Calculated properties

Q: What does r²SCAN+rVV10 give for a surface O atom (bonded to Si, and to Si of the adsorbate; 0.7 Å above the adsorbate-free surface's top heavy atom) beside the adsorbed product of the step SiMe3(NMe2) → SiMe3* + NMe2* on hydroxyl-free, siloxane-reconstructed α-quartz SiO2(0001) surface (0.70 nm⁻² coverage) (remark: the product may have lower forms)?
A: The d_O-Si is 1.59 Å and the length of the O-Si bond to the adsorbed species is 1.67 Å.